Computed values

Q: What does HSE give for a Mn-on-Ga substitution in hexagonal GaN (charge +1, spin 3/2, about Cs symmetry, nucleus: Ga with 4 N at 1.93 to 2.01 Å, 3.21 Å from the atom with the most spin) (remark: the isotropic part lacks core polarization)?
A: The A_iso(⁶⁹Ga) is 18.3 MHz and the Ga-69 dipolar hyperfine constant A_dip (A∥ = A_iso + 2A_dip) is 1.08 MHz.